orthorhombic Sm3Os [Pnma] / r²SCAN / modulus of rigidity 24.3 GPa / modulus of elasticity 64.1 GPa / Poisson ratio 0.32 / calculated density 9.42 g/cc / K 58.4 GPa / universal anisotropy 0.36
tetragonal Ir2CrAl [I4/mmm] / r²SCAN / Cr spin moment magnitude (with SOC) 2.48 μ_B
hexagonal LaRhPdSn [P-6m2] / r²SCAN / hyperbolic bandwidth 0.00 eV / mean imaginary part of the interband dielectric function from 800 to 2500 nm 22
orthorhombic NaAgMoO4 [Pnma] / r²SCAN / band gap pressure coefficient -7.1 meV/GPa / calculated band gap volume deformation potential 0.35 eV / calculated volume deformation potential of the minimum direct band gap 0.17 eV / K 49.6 GPa
triclinic CsCeSn2Cl8 [P-1] / r2SCAN+U / splitting between the top valence band and the next same-spin band 0.83 eV / depth of the opposite-spin valence-band top below the VBM 0.82 eV
tetragonal CrNi12Pt3 [P4/mmm] / r²SCAN / shortest Cr–Ni bond length 2.51 Å / shortest Ni–Ni bond length 2.51 Å / shortest Ni–Pt bond length 2.55 Å
Nb2AuGa3 [P63/mmc] / r²SCAN / V/N 15.9 Å³/atom
orthorhombic Y3AlGe3 [Cmcm] / r²SCAN (remark: metallic, and in good metals electrons carry most of the heat) / bulk modulus divided by modulus of rigidity 1.51 / longitudinal speed of sound 5.33 km s⁻¹ / shear wave velocity 3.16 km s⁻¹ / average acoustic velocity 3.50 km s⁻¹ / Debye temperature θD 374 K / minimum lattice contribution to the thermal conductivity 0.83 W/(m·K)
monoclinic Cu2Mg3(PO4)3 [C2/c] / r2SCAN+U / V/N 10.9 Å³/atom
orthorhombic YAuAl [Pnma] / r²SCAN / shortest Au–Al bond length 2.61 Å / shortest Y–Au bond length 3.04 Å
trigonal Mg2CoI6 [P-31m] / HSE06 / calculated minimum direct band gap 2.93 eV / calculated E_gap with SO coupling 2.62 eV
monoclinic Ba3MoO6 [C2/m] / r²SCAN / DOS effective mass md* of the conduction band 1.0 m_e / effective density of states in the conduction band at 300 K 2.6e+19 per cm³ / E_CB2 − E_CB1 0.67 eV / hole effective mass mp* 2.0 m_e / density of states effective mass of holes 2.0 m_e / effective density of states at the valence band edge at 300 K 7.1e+19 per cm³